## ordered W0.5Mo0.5Te2 (space group P21/m)
r2SCAN+D3(BJ) results
shortest center-to-vertex distance in the Mo coordination polyhedron: 2.696 Å
longest center-to-vertex distance in the Mo coordination polyhedron: 2.871 Å

## W3MoO12 (space group P4mm), at 16 GPa
GGA-PBEsol results
remark: doubtful
shortest center-to-vertex distance in the Mo coordination polyhedron: 1.696 Å

## NbMo3S7Se (space group Pm)
r2SCAN+D3(BJ) results
shortest center-to-vertex distance in the Mo coordination polyhedron: 2.401 Å
longest center-to-vertex distance in the Mo coordination polyhedron: 2.531 Å

## ordered W0.5Mo0.5O3 (space group P4mm), -2.4% (001) biaxial strain, out-of-plane dimension fixed
GGA-PBEsol results
remark: doubtful
shortest center-to-vertex distance in the Mo coordination polyhedron: 1.710 Å